Task: estimate the r2SCAN with a full core hole result for an O atom (neighbours Ga at 1.86 Å (which has 4 O), Zn at 1.95 Å (4 O), In at 2.11 Å (5 O)) in reduced-density amorphous InGaZnO₄ (ρ = 5.24 g cm⁻³) (defect-free, quenched sample 1, 1 eV broadening, energy scale calibrated to ZnO's measured peak) (remark: such values missed their lab check; a learned potential made the glass).
Answer: photon energy at which the O K-edge absorption cross section first reaches 0.25 Mb 531.71 eV, O K-edge XAS centroid (528–548 eV) 538.47 eV, O K-edge XANES peak energy (peak 1 of 3) 534.0 eV, energy of the 2nd of 3 maxima in the oxygen K-edge X-ray absorption spectrum 536.0 eV and energy position of peak 3 of 3 in the O K-edge absorption spectrum 544.9 eV